Within r2SCAN-L, ordered CuHg2AlTe1.5Se2.5 (Pm, #6) (remark: doubtful: it includes the strain energy of another functional's geometry) is found to have a formation energy referenced to the Pmn21 phases of CuHg2AlTe4 and CuHg2AlSe4 of 19.62 meV atom⁻¹.